First-principles data

At the ωB97M-V/SMD//B3LYP-D4 with no outer waters level, aqueous [Ba(NH3)(OH)(H2O)6]⁺ (distorted dodecahedral, singlet) shows a Wiberg bond order between barium and the ammonia nitrogen of 0.05, a Ba–OH Wiberg bond index of 0.06 and a maximum Ba–OH₂ Wiberg bond index of 0.04.